DFT-HSE06 run on AlZnBSe4 (I-4, No. 82) (remark: doubtful) finished: hole effective mass (harmonic mean over directions) = 0.958 m0
revPBE0+SOC run on HfMgF6 (R-3, No. 148) finished: lowest zone-centre optic mode frequency (negative when imaginary) = 38.28 1/cm
DFT-r2SCAN run on ordered In0.2Al0.8Sb (Imm2, No. 44) finished: theoretical lowest direct band-gap energy E_dir = 1.434 eV
Stillinger-Weber (force field) run on Cd5Se3Te2 (Imm2), on the lattice of Hg5Se3Te2 (remark: without LO-TO splitting) finished: highest phonon wavenumber at q = 0 (without LO–TO splitting) = 246 1/cm
DFT-r2SCAN run on CuAlTe2 (I-42d) finished: lowest zone-centre optic mode frequency (negative when imaginary) = 61.20 1/cm
optB88-vdW run on TaTiGe (Pmmn, No. 59) finished: DOS within ~0.2 eV of E_F = 0.677 states/eV per atom
LDA (VWN) run on SnCo4Zr (F-43m, No. 216) finished: DOS within ~0.2 eV of E_F = 1.538 states/eV per atom, electron spin polarization in an energy window around E_F = -46.53 %, maximum site-projected spin moment = 0.827 Bohr magnetons
SCAN run on Zn2CuCd (P4/mmm, No. 123), constrained to the AgCuZn2 lattice finished: DOS within ~0.2 eV of E_F = 0.155 states/eV per atom
DFT-r2SCAN run on La3YIn2Se3S3 (Cm) finished: ρ = 5.361 g/cm^3, mean NN distance = 2.904 Å, lattice parameter a = 7.563 Å, cell length b = 12.89 Å, c-axis lattice parameter = 7.222 Å, conventional-cell β = 109.9 deg
DFT-r2SCAN run on CsBrF6 (R-3m), on the lattice of CsClF6 finished: theoretical lowest direct band-gap energy E_dir = 4.259 eV
MN12-L run on BaSb2O6 (barium antimonate) (P-31m, No. 162) finished: theoretical bandgap energy = 3.70 eV
DFT-r2SCAN run on Li2GaScO4 (I-4) finished: lowest zone-centre optic mode frequency (negative when imaginary) = 210.2 1/cm
PET-OMat-S (machine-learned potential) run on C16 NiZr2, +1.5% uniaxial deformation along [110] finished: strain energy = 0.219 meV/atom, applied uniaxial stress (σ > 0 for tension) = 0.243 GPa
DFT-HSE06 run on MgTlSb (P4/nmm) finished: theoretical lowest direct band-gap energy E_dir = 1.265 eV
DFT-r2SCAN run on Ni3La2Ge (P-6m2, No. 187) (remark: without LO-TO splitting) finished: highest phonon wavenumber at q = 0 (without LO–TO splitting) = 240 1/cm
DFT (LDA) run on Zn2Ge2P3Sb (C2, No. 5), constrained to the Zn2Ge2P3As lattice finished: theoretical bandgap energy = 0.64 eV